According to r2SCAN+rVV10, tetrakis(ethylmethylamido)hafnium adsorbed on methylated amorphous SiO2 as a model for SiOCH, with 2.8 Si–CH3 nm⁻² and 1.4 OH nm⁻² (1.45 nm² surface unit cell) (remark: one patch of a glass that a learned potential made; the slab may have a lower form) has a difference in cell dipole moment, after minus before adsorption (positive if its positive end points outward) of 0.39 e Å, a zero-point energy correction to the adsorption energy of 0.05 eV and a harmonic entropy change of adsorption, ΔS_ads(250 °C, 1 bar) of -240 J/(mol K).